[rev-vdW-DF2] Ta₄SnC₂As in P6̄m2, hexagonal: theoretical band gap = 0.00 eV
[DFT-PBEsol] In₅GaP₂Sb₄ in Cm, monoclinic, neutral interstitial copper (Cuᵢ), 24-site supercell, all Δμ = 0 relative to the elemental phases (remark: doubtful: it relaxed to a cell whose proportions differ from the given one's by over 8%): defect formation energy = 1.25 eV
[vdW-DF-C09] YRuO3 in Pnma, (100) surface, 5.8 Å film: net moment = 0.01 μB/atom
[HSE03] MgAg2Cu in I4/mmm, (100) surface, 10.0 Å film (remark: doubtful: it includes the strain energy of another functional's geometry): surface energy = 0.97 J/m2
[DFT-PBEsol] Fe, (0001) film, about 8 Å thick, with In for the outermost Fe (remark: doubtful): mean distance to the nearest neighbour = 2.376 Å
[LAK] ordered Si₀.₅Sn₀.₅(0 0 1) slab in P4₃22, tetragonal, H-terminated 4.5 Å slab: electron affinity = 2.94 eV
[DFT (LDA)] Co₃NiO₈ in R3̄m, rhombohedral, neutral antisite nickel on the cobalt sublattice (Ni_Co), supercell of 24 atoms: density of states within about 0.4 eV of the Fermi level = 0.682 states/eV per atom, spin polarisation near the Fermi level = -34.87 %, net spin moment of the cell = 3.452 μB, largest spin moment on one atom = 0.586 μB
[DFT (LDA)] In4P2AsSb in Cm, Ge substituting for P (site 3 of 4), 1 in 8 (remark: doubtful: it includes the strain energy of another functional's geometry): substitution energy = 1.01 eV
[DFT (LDA)] Ti₆NO(101̄0) slab in P3̄1c, trigonal, film 8.9 angstroms in thickness: density of states within about 0.2 eV of the Fermi level = 0.909 states/eV per atom
[r2SCAN+rVV10] langasite Ba₃Fe₃Si₂TaO₁₄ (remark: not the ground state): largest spin moment on one atom = 3.871 μB
[r2SCAN+D4] Ga8TeSe5S2 in P1: theoretical widest gap near the Fermi level = 1.363 eV, theoretical gap between filled and empty levels = 1.363 eV
[DFT-r2SCAN] TiVO₄ in Pmc2₁, orthorhombic (remark: doubtful): theoretical widest gap near the Fermi level = 1.649 eV
[DFT-r2SCAN] ordered MoS₀.₅SeTe₀.₅ in C2/m, monoclinic, two-dimensional (2D) nanosheet, 1L (remark: doubtful): ionization energy = 5.08 eV
[PET-OMAD-S (machine-learned potential)] Zr₄AuAg(1 0 1) slab in P4/mmm, tetragonal, film 12.5 angstroms in thickness: surface energy = 1.86 J/m2
[HISS] ZrSnS₄ in C2/m, monoclinic, two-dimensional (2D) nanosheet, 1L: electron affinity = 5.13 eV
[MACE-MPA-0 (machine-learned potential)] Fe₃Sn(101̄0) slab in P6₃/mmc, hexagonal, film 13.9 angstroms in thickness: surface energy = 1.09 J/m2
[DFT-r2SCAN] ZrCo₅ in F4̄3m, cubic, neutral antisite cobalt on the zirconium sublattice (Co_Zr), supercell of 24 atoms: density of states within about 0.4 eV of the Fermi level = 1.082 states/eV per atom, spin polarisation near the Fermi level = -67.25 %, net spin moment of the cell = 33.77 μB, largest spin moment on one atom = 1.958 μB
[rVV10] HfTi₂VSe₈ in P2/m, monoclinic: bulk modulus = 39 GPa
[DFT-HSE06] Sc₄Rh₂CoPd(101̄0) slab in R3̄m, rhombohedral, film 5.2 angstroms in thickness: density of states within about 0.2 eV of the Fermi level = 0.539 states/eV per atom
[DFT-HSE06] BaZnO₂(1 0 0) slab in Pnma, orthorhombic, film 9.0 angstroms in thickness: surface energy = 0.93 J/m2
[vdW-DF2] ordered CsCuCdSe₀.₅S₁.₅ in Cm, monoclinic: energy of formation = -0.88 eV/atom
[PET-OMat-S (machine-learned potential)] Sr₆S₅Se(0 1 0) slab in C2/m, monoclinic, film 19.1 angstroms in thickness: surface energy = 0.82 J/m2
[DFT-PBEsol] Fr3OI in P63/mmc: bulk modulus = 11 GPa
[DFT-PBEsol] Ta₅Ga₃ in I4/mcm, tetragonal: density of states within about 0.4 eV of the Fermi level = 0.600 states/eV per atom